DFT results

[r²SCAN] TaNbS (space group P4/nmm): E_form = -0.77 eV/atom
[HSE06] TmHfF7 (space group P21) (remark: 4f levels left out): calculated electronic band gap = 9.18 eV
[r²SCAN] CoNiGa3 (space group Imma): resistivity × MFP, worst axis = 38.2 ×10⁻¹⁶ Ω m²
[r2SCAN+U] CaScMo2O8 (space group I-4): per-atom electron population of the occupied Sc(3d) states = 1.1, Sc 3d-band center vs. VBM (occupied states) = -4.66 eV, per-atom electron population of the occupied Mo(4d) states = 3.4, Mo 4d-band center vs. VBM (occupied states) = -5.73 eV, per-atom electron population of the occupied O(2p) states = 4.9, O 2p-band center vs. VBM (occupied states) = -4.28 eV
[r²SCAN] Nb3Sb(PO4)6 (space group R3): stiffness matrix element C11 = 97.3 GPa, stiffness matrix element C12 = 39.0 GPa, stiffness matrix element C13 = 37.6 GPa, stiffness matrix element C33 = 66.6 GPa, stiffness matrix element C44 = 43.3 GPa, stiffness matrix element C14 = -15.3 GPa
[r²SCAN] Li8Pb3 (space group R-3m): absorption cross section per particle volume (C_abs/V) for a small sphere immersed in water, 400 to 700 nm = 14 μm²/μm³, absorption cross section per particle volume (C_abs/V) for a small sphere immersed in water, 700 to 1350 nm = 11 μm²/μm³
[r²SCAN] YSc2ZrS4 (space group P2/m): average Bader volume per Y atom = 14.4 Å^3, average Bader volume per Sc atom = 10.7 Å^3, average Bader volume per Zr atom = 15.1 Å^3, average Bader volume per S atom = 24.3 Å^3
[r2SCAN+rVV10] La2GaBi4 (space group P-4m2): average Bader volume per La atom = 24.4 Å^3, average Bader volume per Ga atom = 21.6 Å^3, average Bader volume per Bi atom = 36.6 Å^3